Simulation summary

Task: estimate the PBEsol result for polar orthorhombic (Pca21) ZrO2 with Mg on 3.12% of the cation sites and W on 3.12% of the cation sites (stress-free, one quasi-random Zr30MgWO64 cell, lowest unconstrained path found for polarization reversal in 32 formula units) (remark: not checked against measurements).
Answer: switching barrier 23.4 meV per formula unit

Task: estimate the harmonic transition-state theory on RPBE//rev-vdW-DF2 result for chd* → cyclo[CH2CHCHCHCHCH]* + H* on the (0001) facet of Ru precovered with 5.9 Cl per square nanometre (1.02 nm² cell, chd: 1,3-cyclohexadiene) (remark: the reactant is unbound in this method, so this means little).
Answer: log10 of the forward rate constant in s⁻¹ (200 °C) 11.1, log10 of the forward rate constant in s⁻¹ (300 °C) 11.4 and log10 of the forward rate constant in s⁻¹ (400 °C) 11.7

Q: What does B3LYP-D4/C-PCM give for the fourth transition state (TS4) of water attack on the Si-O bond of the SiO2 model cluster Si(OH)F2-OSiH3 in aqueous solution (1 further explicit water, in pure water, associative path; at this point: Si-O breaks)?
A: The Si-O distance (bond to the leaving group) is 2.296 Å and the magnitude of the imaginary frequency is 101 cm-1.

Q: What does r2SCAN molecular dynamics give for the recoil ejection of HfF2 from the surface of initially bare monoclinic HfO2(-111), then modified (O replaced by 2 F: 0.8 per nm²) (kick along the outward normal to the group HfF2 as a whole with ligands that it shared with its neighbours, which has 5 Hf-O and 3 F-Hf bonds to the surface and whose Hf lies 1.23 Å below the highest atom, 1.31 nm² cell at 0 K, one trajectory after a recoil of 21.24 eV, the departing fragment being the kicked atoms with any ligands that hung on them, less any that have broken away)?
A: The kinetic energy of the departing fragment along the normal (at 13.52 fs) is 18.15 eV, the kinetic energy of the departing fragment along the normal (at 26.99 fs) is 14.03 eV, the kinetic energy of the departing fragment along the normal (at 41.92 fs) is 10.67 eV, the kinetic energy of the departing fragment along the normal (at 57.28 fs) is 8.64 eV, the kinetic energy of the departing fragment along the normal (at 76 fs) is 6.40 eV and the kinetic energy of the departing fragment along the normal (at 100.72 fs) is 3.33 eV.